{"compound": "Li₃PbBi₃Te₇", "space_group": "#146", "system": "temperature: 600, bands: hse06, carriers: electrons, doping: 19", "method": "AMSET without the carriers' screening of phonons (r2SCAN's bands fitted to HSE06's, without spin-orbit coupling)", "polar optical phonon scattering rate of electrons in the pure crystal at 600 K [per ps]": 127.1, "AMSET thermopower at n = 10¹⁹ cm⁻³ and T = 600 K [μV/K]": -422}
{"compound": "AgCuBeSnTe4", "space_group": "I-4", "system": "temperature: 600, bands: hse06, carriers: electrons, doping: 19", "method": "AMSET without the carriers' screening of phonons (r2SCAN's bands fitted to HSE06's, with spin-orbit coupling)", "polar optical phonon scattering rate of electrons in the pure crystal at 600 K [per ps]": 22.2, "AMSET thermopower at n = 10¹⁹ cm⁻³ and T = 600 K [μV/K]": -276}
{"compound": "CuBeAuSiTe₄", "space_group": "#82", "system": "temperature: 600, bands: hse06, carriers: electrons, doping: 19", "method": "AMSET without the carriers' screening of phonons (r2SCAN's bands fitted to HSE06's, with spin-orbit coupling)", "polar optical phonon scattering rate of electrons in the pure crystal at 600 K [per ps]": 31.1, "AMSET thermopower at n = 10¹⁹ cm⁻³ and T = 600 K [μV/K]": -302}
{"compound": "AuSi2P3", "space_group": "Cc", "system": "temperature: 600, bands: hse06, carriers: electrons, doping: 19", "method": "AMSET without the carriers' screening of phonons (r2SCAN's bands fitted to HSE06's, with spin-orbit coupling)", "polar optical phonon scattering rate of electrons in the pure crystal at 600 K [per ps]": 13.3, "AMSET thermopower at n = 10¹⁹ cm⁻³ and T = 600 K [μV/K]": -340}
{"compound": "CdAsP", "space_group": "#24", "system": "temperature: 600, bands: hse06, carriers: electrons, doping: 19", "method": "AMSET without the carriers' screening of phonons (r2SCAN's bands fitted to HSE06's, with spin-orbit coupling)", "polar optical phonon scattering rate of electrons in the pure crystal at 600 K [per ps]": 76.1, "AMSET thermopower at n = 10¹⁹ cm⁻³ and T = 600 K [μV/K]": -277}
{"compound": "CdZnSb₃As", "space_group": "#76", "system": "temperature: 600, bands: hse06, carriers: electrons, doping: 19", "method": "AMSET without the carriers' screening of phonons (r2SCAN's bands fitted to HSE06's, with spin-orbit coupling)", "polar optical phonon scattering rate of electrons in the pure crystal at 600 K [per ps]": 24.0, "AMSET thermopower at n = 10¹⁹ cm⁻³ and T = 600 K [μV/K]": -456}